Simulation summary

* BN (space group P63/mmc, hexagonal), layered hexagonal structure, in shear on (0001) along [2-1-10], other stresses relaxed: r2SCAN+rVV10 distance between the B-N neighbours that the load stretches most (at 12.2% shear strain) 1.443 Å, distance between the B-N neighbours that the load stretches most (at 14% shear strain) 1.443 Å